Q: What does GGA-PBEsol give for the band of the Mo-C stretch of C bonded to Mo and O (one mode per cell) at the reacting site after the step Mo(CO)6 → Mo(CO)5* + CO* on clean (111) surface of aluminum (1.1 nm² supercell) (remark: such values missed their lab check in r2SCAN+rVV10; the product may have lower forms)?
A: The harmonic wavenumber is 415 cm-1.

Q: What does GGA-PBEsol give for the band of the Al-N stretch of NH2 bonded to Al and Hf (one mode per cell) at the reacting site before the step N-H* + N-Hf(NH2)3* → (N)2Hf(NH2)2* + NH3 (earlier: HfCl4 binds at N-H and loses Cl as HCl, then NH3 replaces the grafted group's Cl with NH2, releasing HCl (three times)) on AlN(10-10) surface with each top-layer Al capped by one NH2 and each top-layer N by one H (0.9 nm² supercell) (remark: another conformer than in r2SCAN+rVV10)?
A: The harmonic wavenumber is 656 cm-1.

Task: estimate the r2SCAN+rVV10 result for a loss peak (mostly the scissor of NH2 bonded to Hf and Si) in the infrared difference spectrum (after less before, reacting groups only, field normal to the surface, 20 cm-1 line width) of the step N-H* + N-HfCl3* → (N)2HfCl2* + HCl (earlier: HfCl4 binds at N-H and loses Cl as HCl) on β-Si3N4(0001) with NH2 and NH coverages of 6.0 and 6.0 nm⁻² (1.5 nm² supercell) (remark: such values missed their lab check in r2SCAN+rVV10; the product may have lower forms).
Answer: harmonic wavenumber 1566 cm-1

Task: estimate the PBEsol at r2SCAN's lattice result for the (V_N–Be_Ga) defect complex in wurtzite GaN (space group P63mc) (charge +2, Cs symmetry, local vibrational mode: the 3rd highest of 5, in a phonon gap) (remark: its lab check passed, but had no case like this).
Answer: harmonic wavenumber 453 cm-1

Q: What does r2SCAN+rVV10 give for the band of the Si-N stretch of N bonded to two C, Hf and Si (mixed with the symmetric Si-C stretch of CH3 bonded to Si; one mode per cell) at the reacting site after the step O-H* + SiMe2(NMe2)2 → O-SiMe2(NMe2)* + HNMe2 on (-111) facet of monoclinic HfO2 hydroxylated to 2.3 terminal and 2.3 bridging OH sites per nm² (1.3 nm² supercell) (remark: such values missed their lab check in r2SCAN+rVV10; the product may have lower forms)?
A: The harmonic wavenumber is 607 cm-1 and the harmonic wavenumber with D in place of H is 538 cm-1.

Task: estimate the rev-vdW-DF2 result for the band of the in-plane vibration of H bonded to three Ru (the lower in wavenumber of 2 such; one mode per cell) at the reacting site after the step SiHMe3 → SiMe3* + H* on clean (0001) surface of ruthenium (1.0 nm² supercell) (remark: such values missed their lab check in r2SCAN+rVV10; the product may have lower forms).
Answer: harmonic wavenumber 781 cm-1

Task: estimate the rev-vdW-DF2 result for the band of the scissor of CH2 bonded to C and Ir (mixed with the bend of CH bonded to two C and Ru; one mode per cell) at the reacting site after the step Ru(EtCp)2 → C14H17Ru* + H* (Ru(EtCp)2 dissociates at a C-H bond of an ethyl's CH3) on clean (111) surface of iridium (1.0 nm² supercell) (remark: such values missed their lab check in r2SCAN+rVV10; the product may have lower forms).
Answer: harmonic wavenumber 1378 cm-1

Task: estimate the rev-vdW-DF2 result for the band of the Si-O stretch of OH bonded to Si (mixed with the motion of the slab's own bonds; one mode per cell) at the reacting site after the step O-MoCl3(OH)* + H2O → O-MoCl2(OH)2* + HCl (earlier: MoCl5 binds at O-H and loses Cl as HCl, then H2O replaces the grafted group's Cl with OH, releasing HCl) on hydroxylated α-cristobalite SiO2(101) (single silanols, 4.9 OH/nm²) (1.6 nm² supercell) (remark: such values missed their lab check in r2SCAN+rVV10; the product may have lower forms).
Answer: harmonic wavenumber 900 cm-1

Q: What does r²SCAN give for the (S_O–Na_Zn) defect complex in wurtzite ZnO (charge +1, C1 symmetry, further mode above the host's phonon bands: the highest of 3, largest on an O with 4 Zn as neighbours)?
A: The harmonic wavenumber is 629 cm-1.

Task: estimate the r2SCAN+rVV10 result for the band of the rock of CH3 bonded to N (mixed with the bend of OH bonded to two Al; the 2nd highest in wavenumber of 3 such; 2 modes per cell) at the reacting site before the step O-H* + O-SiMe2(NMe2)* → (O)2SiMe2* + HNMe2 (earlier: SiMe2(NMe2)2 binds at O-H and loses NMe2 as HNMe2) on hydroxylated α-Al2O3(0001), with 15.3 bridging OH per nm² (1.4 nm² cell) (remark: such values missed their lab check in r2SCAN+rVV10).
Answer: harmonic wavenumber (intensity-weighted mean) 1173 cm-1 and harmonic wavenumber with D in place of H 908 cm-1

Task: estimate the PBEsol at r2SCAN's lattice result for the (H_i–H_i) defect complex in CaF2 (space group Fm-3m) (charge 0, D3d symmetry, local vibrational mode: the highest of 3, mainly a stretch of H-H).
Answer: harmonic wavenumber 4279 cm-1

Q: What does RPBE at r2SCAN's lattice give for the (H_i–V_In) defect complex in CuAu-type GaInAs2 (In and Ga in alternate (001) planes (the real alloy is mostly random), charge -2, Cs symmetry, local vibrational mode: the 3rd highest of 3, a bend or wag of H across its bond to As)?
A: The harmonic wavenumber (64-site cell, one k-point) is 453 cm-1.

Q: What does r2SCAN+rVV10 give for the band of the O-H stretch of hydrogen-bonded OH bonded to Al, Ga and In (one mode per cell) at the reacting site after the step O-H* + O-AlMe2* → (O)2AlMe* + CH4 (earlier: AlMe3 monomer binds at O-H and loses Me as CH4) on a-InGaZnO4 with 6.9 surface OH sites per nm² (1.2 nm² supercell) (remark: such values missed their lab check in r2SCAN+rVV10; one small patch, and a learned potential made the glass; noisy force constants; the product may have lower forms)?
A: The harmonic wavenumber is 3160 cm-1 and the harmonic wavenumber with D in place of H is 2307 cm-1.

Q: What does GGA-PBEsol give for the band of the bend of CH bonded to two C and Ru (mixed with the C-C stretch of CH bonded to two C and Ru; the 4th highest in wavenumber of 6 such; 2 modes per cell) at the reacting site after the step RuCp2 → Ru(C5H5)* + C5H5* on clean (111) surface of copper (0.9 nm² supercell) (remark: such values missed their lab check in r2SCAN+rVV10; the product may have lower forms)?
A: The harmonic wavenumber (intensity-weighted mean) is 977 cm-1.

Q: What does HSE06 at r2SCAN's lattice give for the (Si_Ga–Be_Ga) defect complex in beta-Ga2O3 (charge 0, at a 4-fold site of Ga, C1 symmetry, local vibrational mode: the highest of 4, mainly a stretch of O-Si) (remark: its lab check passed, but had no case like this)?
A: The harmonic wavenumber is 912 cm-1.

Q: What does HSE06 at r2SCAN's lattice give for Si on Ge's site next to interstitial H in rutile GeO2 (space group P42/mnm) (charge +1, Cs symmetry, local vibrational mode: the highest of 4, mainly a stretch of O-H) (remark: rough, as the stretch pulls hard on its neighbours)?
A: The harmonic wavenumber is 3422 cm-1.

Q: What does r2SCAN+rVV10 give for the band of the bend of CH bonded to two C and two Ta (mixed with the C-C stretch of CH bonded to two C and two Ta; the 7th highest in wavenumber of 9 such; one mode per cell) at the reacting site after the step RuCp2 → Ru(C5H5)* + C5H5* on clean (110) surface of tantalum (1.2 nm² supercell) (remark: such values missed their lab check in r2SCAN+rVV10; the product may have lower forms)?
A: The harmonic wavenumber is 823 cm-1.

Q: What does rev-vdW-DF2 give for the band of the torsion of OH bonded to Si (one mode per cell) at the reacting site before the step O-H* + O-MoO2Cl* → (O)2MoO2* + HCl (earlier: MoO2Cl2 binds at O-H and loses Cl as HCl) on (OH + H)/Si(100)-(2×1) with one pair on every dimer and all pairs oriented alike along the row (1.2 nm² supercell)?
A: The harmonic wavenumber is 555 cm-1.

Q: What does RPBE give for the (O_Se–O_Se) defect complex in 2H-WSe2 (space group P63/mmc) (2H polytype, at the measured lattice, charge 0, D3h symmetry, local vibrational mode: the highest of 4, shared by the defect's O and O)?
A: The harmonic wavenumber is 636 cm-1.

Task: estimate the PBEsol at r2SCAN's lattice result for the (H_i–H_i) defect complex in sphalerite-type CdTe (charge 0, D2d symmetry, local vibrational mode: the 2nd highest of 5, mainly a rattling of the whole H2 molecule, 2-fold degenerate).
Answer: harmonic wavenumber (64-site cell, one k-point) 452 cm-1

Q: What does RPBE at r2SCAN's lattice give for the (V_O–C_O) defect complex in ZrHfO4 (space group Pc) (polar orthorhombic phase, Hf and Zr in alternate (001) planes, charge +2, at a 3-fold site of O, C1 symmetry, local vibrational mode: the only one, an asymmetric Zr-C-Hf stretch) (remark: its lab check passed, but had no case like this; may lie within the host's longitudinal optical band)?
A: The harmonic wavenumber is 826 cm-1.

Task: estimate the r²SCAN result for the (F_i–C_Ge) defect complex in Ge-I (at the measured lattice, charge -1, C2v symmetry, local vibrational mode: the 3rd highest of 3) (remark: the cell may be too small).
Answer: harmonic wavenumber 493 cm-1, harmonic wavenumber (64-site cell, one k-point) 475 cm-1 and harmonic wavenumber (¹³C in place of ¹²C at the defect's C) 475 cm-1

Q: What does r2SCAN+rVV10 give for the band of the antisymmetric Mo-O stretch of O bonded to three Mo (the higher in wavenumber of 2 such; one mode per cell) at the reacting site after the step OMe* → O* + CH3* (earlier: OMe is adsorbed alone) on clean (110) surface of molybdenum (1.1 nm² supercell) (remark: such values missed their lab check in r2SCAN+rVV10; the product may have lower forms)?
A: The harmonic wavenumber is 417 cm-1 and the harmonic wavenumber with D in place of H is 417 cm-1.

Q: What does PBEsol at r2SCAN's lattice give for Zn on Ga's site next to interstitial Li in zinc-blende GaAs (space group F-43m) (charge 0, C2v symmetry, local vibrational mode: the 3rd highest of 3)?
A: The harmonic wavenumber (64-site cell, one k-point) is 338 cm-1.

Task: estimate the r²SCAN result for the (N_O–In_Sn) defect complex in romarchite (SnO) (charge 0, Cs symmetry, local vibrational mode: the highest of 2) (remark: its lab check passed, but had no case like this).
Answer: harmonic wavenumber 581 cm-1 and harmonic wavenumber (¹⁵N in place of ¹⁴N at the defect's N) 566 cm-1

Task: estimate the RPBE at r2SCAN's lattice result for the (H_i–S_P) defect complex in cubic GaP (charge 0, C3v symmetry, local vibrational mode: the 3rd highest of 3 found about its light atoms, 2-fold degenerate, in a phonon gap) (remark: its lab check passed, but had no case like this).
Answer: harmonic wavenumber (64-site cell, one k-point) 292 cm-1

Q: What does r2SCAN+rVV10 give for the band of the bend of OH bonded to Ti (mixed with the torsion of OH bonded to Ti; the 3rd highest in wavenumber of 4 such; 2 modes per cell) on hydroxylated anatase TiO2(001), with 4.7 terminal OH per nm² (1.3 nm² supercell) (remark: such values missed their lab check in r2SCAN+rVV10; the real surface's full reconstruction is left out)?
A: The harmonic wavenumber (intensity-weighted mean) is 751 cm-1 and the harmonic wavenumber with D in place of H is 549 cm-1.